compound, space group, functional, mean imaginary dielectric constant ε₂ due to interband transitions at wavelengths of 800 to 2500 nm
Sr2AlSn, P21/m, r2SCAN meta-GGA, 9.4